Calculated properties

reaction Al(N(CH3)2)2* → Al(N(CH3)2)* + N(CH3)2* on Al-terminated D023-ZrAl3(110)
functional: harmonic transition-state theory on optB88-vdW//rev-vdW-DF2
remark: the same calculation in rev-vdW-DF2 missed its lab check on barriers
log10 of the forward rate constant in s⁻¹ (200 °C): 4.7
log10 of the forward rate constant in s⁻¹ (300 °C): 6.3
log10 of the forward rate constant in s⁻¹ (400 °C): 7.4
log10 of the backward rate constant in s⁻¹ (300 °C, per site at unit coverages): 6.9

dissociation of adsorbed MoO₂Cl₂ into adsorbed MoOCl₂ and O on Cl-precovered Mo(321) (7.2 Cl atoms per nm²), slab cell with a surface area of 1.11 nm²
functional: harmonic transition-state theory on optB88-vdW//rev-vdW-DF2
remark: the same calculation in rev-vdW-DF2 missed its lab check on clean surfaces' barriers; the layer rearranges into a higher form than its reference, and a lower one may exist; may be too fast, as any rise to the separated fragments isn't counted
log10 of the forward rate constant in s⁻¹ (200 °C): 7.7
log10 of the forward rate constant in s⁻¹ (300 °C): 8.6
log10 of the forward rate constant in s⁻¹ (400 °C): 9.3
log10 of the reaction probability per collision from the gas (300 °C, if the layer doesn't block it): 0.0

surface dissociation step Al(C₂H₅)₂F* + * → Al(C₂H₅)₂* + F* on Al/Ru-terminated RuAl(110)
functional: harmonic transition-state theory on r2SCAN+rVV10//rev-vdW-DF2
remark: the same calculation in rev-vdW-DF2 missed its lab check on barriers; the slab's lower magnetic state isn't used
log10 of the forward rate constant in s⁻¹ (200 °C): 7.2
log10 of the forward rate constant in s⁻¹ (300 °C): 8.5
log10 of the forward rate constant in s⁻¹ (400 °C): 9.4
log10 of the backward rate constant in s⁻¹ (300 °C, per site at unit coverages): 13.1
log10 of the reaction probability per collision from the gas (300 °C): 0.0

the reaction CH3CH2OH* → CH3CHOH* + H* on Pt(111)
functional: harmonic transition-state theory on rev-vdW-DF2
remark: this method missed its lab check on barriers
log10 of the forward rate constant in s⁻¹ (200 °C): 8.3
log10 of the forward rate constant in s⁻¹ (300 °C): 9.2
log10 of the forward rate constant in s⁻¹ (400 °C): 9.8
log10 of the backward rate constant in s⁻¹ (300 °C, per site at unit coverages): 5.7
log10 of the reaction probability per collision from the gas (300 °C): -1.6

the reaction CH3CH2OH* → CH3CHOH* + H* on Ru(0001) precovered with 11.8 F per nm², 1.02 nm² cell
functional: harmonic transition-state theory on rev-vdW-DF2
remark: this method missed its lab check on clean surfaces' barriers
log10 of the forward rate constant in s⁻¹ (200 °C): -5.4
log10 of the forward rate constant in s⁻¹ (300 °C): -2.3
log10 of the forward rate constant in s⁻¹ (400 °C): -0.1

the reaction Mo(NH3)P(PF3)2* → Mo(NH3)(PF3)2* + P* on Mo/N-terminated β-Mo2N(001)
functional: harmonic transition-state theory on optB88-vdW//rev-vdW-DF2
remark: the same calculation in rev-vdW-DF2 missed its lab check on barriers; only an estimate, as no saddle converged
log10 of the forward rate constant in s⁻¹ (200 °C): 10.1
log10 of the forward rate constant in s⁻¹ (300 °C): 10.4
log10 of the forward rate constant in s⁻¹ (400 °C): 10.7
log10 of the backward rate constant in s⁻¹ (300 °C, per site at unit coverages): 11.5

reaction Ir(acac)(CO)2* → Ir(CH3C(O)CC(CH3)O)(CO)2* + H* on Ir(211) precovered with 5.5 H per nm², 1.82 nm² cell, acac: acetylacetonate
functional: harmonic transition-state theory on rev-vdW-DF2
remark: this method missed its lab check on clean surfaces' barriers; an adsorbed state may be short-lived; the barrier may be far too high, as the path may not begin at the reactant's lowest pose; may be too fast, as any rise to the separated fragments isn't counted
log10 of the forward rate constant in s⁻¹ (200 °C): 7.6
log10 of the forward rate constant in s⁻¹ (300 °C): 8.7
log10 of the forward rate constant in s⁻¹ (400 °C): 9.5

dissociation of adsorbed SiH₃N(CH₃)₂ into adsorbed N(CH₃)₂ and SiH₃ on Si-terminated NiSi₂(111) with 15.6 preadsorbed Ni atoms per nm², slab cell with a surface area of 1.15 nm²
functional: harmonic transition-state theory on rev-vdW-DF2
remark: this method missed its lab check on clean surfaces' barriers; may be too fast, as any rise to the separated fragments isn't counted
log10 of the forward rate constant in s⁻¹ (200 °C): 1.2
log10 of the forward rate constant in s⁻¹ (300 °C): 3.3
log10 of the forward rate constant in s⁻¹ (400 °C): 4.8
log10 of the reaction probability per collision from the gas (300 °C): 0.0

SiH₃CH₃* dissociation to CH₃* and SiH₃* on the silicon-terminated hexagonal MoSi₂(101̄1) surface
functional: harmonic transition-state theory on r2SCAN+rVV10//rev-vdW-DF2
remark: the same calculation in rev-vdW-DF2 missed its lab check on barriers
log10 of the forward rate constant in s⁻¹ (200 °C): -5.8
log10 of the forward rate constant in s⁻¹ (300 °C): -2.8
log10 of the forward rate constant in s⁻¹ (400 °C): -0.7
log10 of the backward rate constant in s⁻¹ (300 °C, per site at unit coverages): -10.0
log10 of the reaction probability per collision from the gas (300 °C): -15.0

dissociation of adsorbed H₂O₂ into adsorbed OOH and H on O-precovered Rh(111) (11.9 O atoms per nm²), slab cell with a surface area of 1.01 nm²
functional: harmonic transition-state theory on r2SCAN+rVV10//rev-vdW-DF2
remark: the same calculation in rev-vdW-DF2 missed its lab check on clean surfaces' barriers; the slab's lower magnetic state isn't used
log10 of the forward rate constant in s⁻¹ (200 °C): 1.8
log10 of the forward rate constant in s⁻¹ (300 °C): 3.7
log10 of the forward rate constant in s⁻¹ (400 °C): 5.0
log10 of the reaction probability per collision from the gas (300 °C, if the layer doesn't block it): -4.9

loss of one I atom from adsorbed AlFI to the surface, forming AlF* and I*, on Al-terminated Ni₂Al₃(101̄1)
functional: harmonic transition-state theory on rev-vdW-DF2
remark: this method missed its lab check on barriers
log10 of the forward rate constant in s⁻¹ (200 °C): 9.2
log10 of the forward rate constant in s⁻¹ (300 °C): 9.6
log10 of the forward rate constant in s⁻¹ (400 °C): 10.0
log10 of the backward rate constant in s⁻¹ (300 °C, per site at unit coverages): 5.0

loss of one Br atom from adsorbed SiBrCH₃ to the surface, forming SiCH₃* and Br*, on Si-terminated Mo₅Si₃(110)
functional: harmonic transition-state theory on optB88-vdW//rev-vdW-DF2
remark: the same calculation in rev-vdW-DF2 missed its lab check on barriers
log10 of the forward rate constant in s⁻¹ (200 °C): 7.1
log10 of the forward rate constant in s⁻¹ (300 °C): 8.0
log10 of the forward rate constant in s⁻¹ (400 °C): 8.7
log10 of the backward rate constant in s⁻¹ (300 °C, per site at unit coverages): 3.8

SiH₃CH₃* → SiH₂CH₃* + H* on the Si-terminated CoSi₂(111) surface with 0.7 iPr-DAD/nm² preadsorbed, 1.49 nm² cell, iPr-dad: 1,4-diisopropyl-1,4-diazabutadiene
functional: harmonic transition-state theory on optB88-vdW//rev-vdW-DF2
remark: the same calculation in rev-vdW-DF2 missed its lab check on clean surfaces' barriers; DFT didn't follow the whole path; an earlier saddle may be higher
log10 of the forward rate constant in s⁻¹ (200 °C): 9.1
log10 of the forward rate constant in s⁻¹ (300 °C): 9.5
log10 of the forward rate constant in s⁻¹ (400 °C): 9.8
log10 of the backward rate constant in s⁻¹ (300 °C, per site at unit coverages): 4.5

reaction Ni(tmeda)Cl* → Ni(tmeda)* + Cl* on Ni(111), tmeda: tetramethylethylenediamine
functional: harmonic transition-state theory on optB88-vdW//rev-vdW-DF2
remark: the same calculation in rev-vdW-DF2 missed its lab check on barriers
log10 of the forward rate constant in s⁻¹ (200 °C): 12.1
log10 of the forward rate constant in s⁻¹ (300 °C): 12.1
log10 of the forward rate constant in s⁻¹ (400 °C): 12.2
log10 of the backward rate constant in s⁻¹ (300 °C, per site at unit coverages): 10.8

H loss from adsorbed SiHCl₃ to give SiCl₃* and H* on the Ni/Si termination of NiSi(111) after preadsorption of 1.7 CH₂CHCH₂/nm², slab cell with a surface area of 1.16 nm²
functional: harmonic transition-state theory on RPBE//rev-vdW-DF2
remark: may be too fast, as any rise to the separated fragments isn't counted; the reactant is unbound in this method, so this means little
log10 of the forward rate constant in s⁻¹ (200 °C): 7.4
log10 of the forward rate constant in s⁻¹ (300 °C): 8.2
log10 of the forward rate constant in s⁻¹ (400 °C): 8.7

surface reaction SiH₂I₂(ads) → SiHI₂(ads) + H(ads) on Co/Si-terminated CoSi(100) with 13.7 Si adatoms per nm², slab cell with a surface area of 1.17 nm²
functional: harmonic transition-state theory on r2SCAN+rVV10//rev-vdW-DF2
remark: the same calculation in rev-vdW-DF2 missed its lab check on clean surfaces' barriers; the slab's lower magnetic state isn't used
log10 of the forward rate constant in s⁻¹ (200 °C): 8.9
log10 of the forward rate constant in s⁻¹ (300 °C): 9.6
log10 of the forward rate constant in s⁻¹ (400 °C): 10.0
log10 of the backward rate constant in s⁻¹ (300 °C, per site at unit coverages): 0.5
log10 of the reaction probability per collision from the gas (300 °C): -2.2